Calculated properties

r²SCAN+U gives Ra₂ZnPuO₆ (#71) a cell volume per atom of 15.3 Å³/atom.

r²SCAN+rVV10 gives Y₂SeI₂ (#166) a shortest Y–Se bond length of 2.82 Å and a shortest Y–I bond length of 3.13 Å.

r²SCAN gives Sr₂Au₃In₆ (#189) a strontium 4d density of states at the Fermi energy per eV per strontium atom of 0.30, a gold 5d density of states at the Fermi energy per eV per gold atom of 0.060, an indium 5s density of states at the Fermi energy per eV per indium atom of 0.055 and an indium 5p density of states at the Fermi energy per eV per indium atom of 0.36.

r²SCAN predicts that SrMg₂(AsO₄)₂ (#2) has a ⟨V_Bader⟩(Sr) of 17.4 Å^3, a ⟨V_Bader⟩(Mg) of 4.8 Å^3, a ⟨V_Bader⟩(As) of 7.6 Å^3 and a ⟨V_Bader⟩(O) of 15.6 Å^3.

r²SCAN predicts that SrCaZn₄ (#44) has a g(EF) of 0.50 per eV per atom.

r²SCAN predicts that Ta₄Mo (#139) has an imaginary dielectric function ε2 (interband only) at 0.5 eV of 43, an imaginary dielectric function ε2 (interband only) at 0.75 eV of 21, an imaginary dielectric function ε2 (interband only) at 1 eV of 17, an imaginary dielectric function ε2 (interband only) at 1.25 eV of 11, an imaginary dielectric function ε2 (interband only) at 1.5 eV of 10 and an imaginary dielectric function ε2 (interband only) at 2 eV of 15.

r²SCAN gives Mg₃Cu₂Zn₉ (#71) a wavelength of the dip in reflectivity of 540 nm and a reflectance at the dip of 71 %.

r²SCAN predicts that SrHfTaIr₂ (#119) has a L* of 70, a CIELAB red-green coordinate a* of 3, a colour coordinate b* of 2 and a metric chroma C*ab of 4.

r²SCAN shifted to the HSE06 gap predicts that Na₃EuF₇ (#8) has a refractive index n (λ → ∞) of 1.86, a high-frequency relative permittivity of 3.47, an index of refraction at 589 nm of 1.16, an optical anisotropy Δn in the long-wavelength limit of 0.321, a birefringence at a wavelength of 589 nm of 0.218 and a direct absorption edge (α = 1 μm⁻¹) of 1.38 eV.

HSE06 gives Cs₃PaSe₈ (#121) a calculated band gap of 2.31 eV.

r²SCAN predicts that HfCo4Sn (F-43m) has a NN Co–Co separation of 2.41 Å, a shortest Hf–Co bond length of 2.86 Å and a shortest Co–Sn bond length of 2.87 Å.

r²SCAN predicts that LaPd5Ag2 (I4/mmm) has a g(EF) of 0.23 per eV per atom.